Simulation summary

[LAK on r2SCAN geometries] non-crystalline InGaZnO₄ formed by cooling at 270 kelvin per picosecond, Ga atom (bonded to 4 O; 3.62 Å from the defect) at interstitial H (charge +1; as a hydroxyl; nearest metals Ga at 2.4 Å, Zn at 2.6 Å, Ga at 2.6 Å, In at 2.7 Å and In at 2.7 Å) (remark: such values missed their lab check; a learned potential made the glass): ⁷¹Ga C_Q = 20.2 MHz